Calculations on a primary Si recoil in Si3N4 (β-Si3N4, CN = 4 (N), 182 atoms, T = 0 K, recoil along the Miller–Bravais direction [-0.54 0.06 0.49 -1], 34° from the closest bond vector, passing 0.3 Å from the Si atom 3.0 Å along the path, one MD run at E_PKA = 97.2 eV) with r2SCAN (remark: not checked against measurements) yield a highest potential energy of any trajectory frame, referenced to the ideal crystal of 71.72 eV.

With PBEsol on r²SCAN geometries, we obtain for a primary B recoil in BN (h-BN structure, bonded to 3 N, 192-atom cell, 0 K, r2SCAN+rVV10 lattice parameters, PKA direction [1 -0.49 -0.51 -0.02] in four-index notation, 31° off-bond, 0.1 Å impact parameter on the B atom 2.5 Å ahead, individual trajectory, recoil energy 67.5 eV) (remark: not checked against measurements) a highest potential energy of any trajectory frame, referenced to the ideal crystal of 47.36 eV.

With PBEsol on r²SCAN geometries, we obtain for a primary O recoil in MgO (No. 225) (E_PKA = 81 eV, one run, T = 0 K, 184 atoms, CN = 6 (Mg), initial velocity along [0.63 1 -0.58], 40° off the PKA→bonded neighbor vector, impact parameter b = 0.9 Å to Mg 3.5 Å ahead) (remark: not checked against measurements) a highest potential energy of any trajectory frame, referenced to the ideal crystal of 50.34 eV.